Si(100)-(2×1), with one F on each dimer atom, etch step F2(g) → F (on a further Si and a further Si) + F (on the site's own Si), with the surface's Si-Si parted (the first reaction of F2 near the Si-Ge back bond of (*Ge)2SiF2; once the site has reacted with 1 F2; Ge in place of three of the site's Si neighbours), 1.18 nm² cell | HSE06-D3(BJ)//r2SCAN+rVV10 (remark: r2SCAN+rVV10 missed its lab check on barriers; another bond may react more easily; the saddle may be that of another motion) | activation energy from the adsorbed state: 0.11 eV | transition-state energy relative to the separated reactants: 0.07 eV | reverse activation energy: 5.88 eV | effective barrier, defined as the largest rise from any state to a later state: 0.11 eV
a-SiO2 slab with 4.1 surface OH per nm², reaction O-[C5H13O2Si]* + Hf(OtBu)4 → O-Hf(OtBu)3* + [C5H13O2Si]OtBu (Hf(OtBu)4 = tetrakis(tert-butoxo)hafnium) at a full inhibitor layer of trimethoxy(propyl)silane (bound by Si(nPr)(OMe)3 + H* → SiC5H13O2* + CH4O; 2.8 per nm²), less one molecule per cell,, supercell area of 1.45 nm² | rev-vdW-DF2//r2SCAN+rVV10 (remark: not checked against measurements; an unconfirmed saddle; crowded by its periodic images; one patch of a glass that a learned potential made; the slab has a lower form) | activation barrier from the adsorbed state: 2.59 eV
otherwise H-covered Si(001)-2×1, reaction GeCl4(g) → GeCl3* + Cl* (dissociative adsorption) at the two atoms of one dimer (bare Ge and bare Ge), 2.36 nm² cell | rev-vdW-DF2//r2SCAN+rVV10 (remark: r2SCAN+rVV10 missed its lab check on barriers) | activation energy from the adsorbed state: 0.16 eV | transition-state energy relative to the separated reactants: -0.26 eV | reverse activation energy: 2.10 eV | energetic span of the reaction path (largest rise from any state to a later one): 0.16 eV
amorphous TiO2 with 4.1 OH per nm², reaction C3H9OSi* + H2O → C3H10OSi + OH* at a full inhibitor layer of (dimethylamino)trimethylsilane (bound by SiMe3(NMe2) + H* → SiC3H9* + C2H7N; 3.4 per nm²), 1.46 nm² cell | optB88-vdW//r2SCAN+rVV10 (remark: r2SCAN+rVV10 missed its lab check on layers' densities and losses; one patch of a glass that a learned potential made) | activation barrier from the adsorbed state: 0.79 eV | transition-state energy relative to the separated reactants: 0.33 eV | reaction energy before product desorption, relative to the separated reactants: 0.23 eV | reaction energy to the fully separated products, referenced to the separated reactants: 0.82 eV | product desorption energy: 0.59 eV
amorphous Si3N4 with 4.3 F and 4.3 NH per nm², reaction N-H* + Hf(NMe2)4 → N-Hf(NMe2)3* + HNMe2 (Hf(NMe2)4 = tetrakis(dimethylamido)hafnium), 1.16 nm² cell | rev-vdW-DF2//r2SCAN+rVV10 (remark: r2SCAN+rVV10 missed its lab check on barriers; crowded by its periodic images; its edge-sharing tetrahedra may be unusually reactive; one patch of a glass that a learned potential made; the slab has a lower form) | activation barrier from the adsorbed state: 0.55 eV | transition-state energy relative to the separated reactants: -0.64 eV
bare molybdenum(110), reaction HfCp(OMe)3 → C8H13HfO3* + H* (by C-H scission; HfCp(OMe)3 = (cyclopentadienyl)trimethoxohafnium), supercell area of 1.12 nm² | r2SCAN+rVV10 (remark: this method missed its lab check on barriers) | activation barrier from the adsorbed state: 0.44 eV | transition-state energy relative to the separated reactants: -2.90 eV
amorphous HfO2 with 6.7 F per nm², etch step *HfF5 + *O + HF(g) + H2O(g) → *HfF5-F + *O-H + H2O(g) (HF splitting its H-F bond over HfF5 and O, with H2O as the proton's relay), at a site where one Hf atom starts bonded to F at 1.89, F at 2.06, F at 2.09, F at 2.15, F at 2.16, O at 1.96 Å, 1.19 nm² cell | RPBE//r2SCAN+rVV10 (remark: not checked against measurements; a barrierless path may exist; a higher saddle may lie on the way; a lower path may exist; one patch of a glass that a learned potential made; one site of one small amorphous model; the saddle may be that of another motion; the surface is metastable, as it has a lower form) | activation energy from the adsorbed state: 0.79 eV | transition-state energy relative to the separated reactants: -0.20 eV | reverse barrier from the adsorbed products: 0.61 eV
(11-20) facet of α-AlF3, ligand transfer F* + Si(CH3)4 → CH3* + SiF(CH3)3, which hands CH3 to a top Al atom (originally bonded to 5 F), cell area 1.39 nm² | r2SCAN+rVV10 (remark: this method missed its lab check on barriers) | activation energy from the adsorbed state: 1.09 eV | transition-state energy relative to the separated reactants: 0.40 eV | reverse barrier from the adsorbed products: 1.08 eV | overall barrier height with desorption, max(Ej − Ei) for state j after state i: 1.09 eV